{"formula": "CdBe4Te5(3 1 0) slab", "sg": "Cmc21", "xc": "r²SCAN+rVV10", "specific surface energy [J m-2]": 0.5}
{"formula": "AgB3O5(0 1 1) slab", "sg": "Pna21", "xc": "r2SCAN", "specific surface energy [J m-2]": 0.7}
{"formula": "Ba4SbI5(4 0 1) slab", "sg": "C2/m", "xc": "r2SCAN", "remark": "may be polar", "specific surface energy [J m-2]": 0.2}
{"formula": "Cu5SiAsS7(2 0 -1) slab", "sg": "P21", "xc": "r2SCAN", "specific surface energy [J m-2]": 0.3}
{"formula": "TlInTeO6(1 1 0) slab", "sg": "Cmmm", "xc": "r²SCAN+rVV10", "specific surface energy [J m-2]": 1.3}
{"formula": "Zn2ScGaO5", "sg": "P63/mmc", "case": "(10-12) surface", "xc": "r2SCAN", "specific surface energy [J m-2]": 1.4}
{"formula": "ordered HgSe0.25S0.75(2 1 0) slab", "sg": "P-43m", "xc": "r2SCAN", "specific surface energy [J m-2]": 0.3}
{"formula": "ordered Ba0.5Sr0.5Ru2As2(0 0 1) slab", "sg": "P4/mmm", "xc": "r2SCAN", "specific surface energy [J m-2]": 0.7}
{"formula": "La2Pd3Ge5(1 2 1) slab", "sg": "Ibam", "xc": "r2SCAN", "specific surface energy [J m-2]": 1.1}
{"formula": "ZnIr2S4(0 1 1) slab", "sg": "Pnma", "xc": "r2SCAN", "remark": "may be polar", "specific surface energy [J m-2]": 0.9}
{"formula": "LiPb3SiSe4Br3", "sg": "P-3", "case": "(11-20) surface", "xc": "r2SCAN", "specific surface energy [J m-2]": 0.2}
{"formula": "Be3GePN5(2 0 1) slab", "sg": "C2", "xc": "r2SCAN", "specific surface energy [J m-2]": 2.5}
{"formula": "AcSn3(2 2 1) slab", "sg": "Pm-3m", "xc": "r2SCAN", "specific surface energy [J m-2]": 0.6}
{"formula": "IrBi2(1 0 0) slab", "sg": "Pa-3", "xc": "r2SCAN", "specific surface energy [J m-2]": 0.4}
{"formula": "Ta3WNi2N(1 1 1) slab", "sg": "Fd-3m", "case": "without spin polarization", "xc": "PBEsol", "specific surface energy [J m-2]": 3.0}
{"formula": "ordered In0.2Ga0.8Sb(0 1 0) slab", "sg": "Imm2", "xc": "r2SCAN", "specific surface energy [J m-2]": 0.5}
{"formula": "Cu3Mn2Ta2O12(1 0 0) slab", "sg": "Pn-3", "xc": "r²SCAN+U", "specific surface energy [J m-2]": 1.3}
{"formula": "IrOsSbTeS2(0 0 1) slab", "sg": "P21", "xc": "r²SCAN+rVV10", "specific surface energy [J m-2]": 1.3}
{"formula": "Ti2TaN3(1 3 1) slab", "sg": "C2/m", "xc": "r2SCAN", "specific surface energy [J m-2]": 1.4}
{"formula": "In3W2Se7(0001) slab", "sg": "P-6", "xc": "r²SCAN+rVV10", "specific surface energy [J m-2]": 0.1}
{"formula": "kesterite CZGS(2 1 3) slab", "xc": "r2SCAN", "remark": "may be polar", "specific surface energy [J m-2]": 0.6}
{"formula": "AcRhGe3(1 0 0) slab", "sg": "Pm-3n", "xc": "r2SCAN", "specific surface energy [J m-2]": 0.7}
{"formula": "TiO", "sg": "P-62m", "case": "(11-21) surface", "xc": "r2SCAN", "specific surface energy [J m-2]": 2.1}
{"formula": "TlAg2Zn2(AsO4)3(1 0 1) slab", "sg": "I41/acd", "xc": "r2SCAN", "remark": "perhaps lowered by a distortion", "specific surface energy [J m-2]": 0.8}
{"formula": "ZrNi4Si2", "sg": "P42/mnm", "case": "(211) surface, no spin", "xc": "r2SCAN", "specific surface energy [J m-2]": 2.1}
{"formula": "LiBaSb", "sg": "P63/mmc", "case": "(10-11) surface", "xc": "r²SCAN+rVV10", "remark": "perhaps lowered by a distortion", "specific surface energy [J m-2]": 0.7}
{"formula": "HfNi6Si4(10-11) slab", "sg": "P-6m2", "case": "without spin polarization", "xc": "r2SCAN", "specific surface energy [J m-2]": 2.1}
{"formula": "LiCu15InB15S32(0 1 -1) slab", "sg": "P1", "xc": "r2SCAN", "specific surface energy [J m-2]": 0.4}
{"formula": "Ni2Pt9CuZn3Al(0 1 1) slab", "sg": "Pmmm", "xc": "r2SCAN", "specific surface energy [J m-2]": 1.6}
{"formula": "Pb16HgZr15O48", "sg": "R3", "case": "(01-12) surface", "xc": "r2SCAN", "remark": "may be polar", "specific surface energy [J m-2]": 0.9}
{"formula": "wurtzite boron arsenide(11-20) slab", "xc": "r²SCAN+rVV10", "specific surface energy [J m-2]": 1.5}
{"formula": "ordered Ba0.5Sr0.5O2(1 1 1) slab", "sg": "P4/mmm", "xc": "r2SCAN", "specific surface energy [J m-2]": 0.6}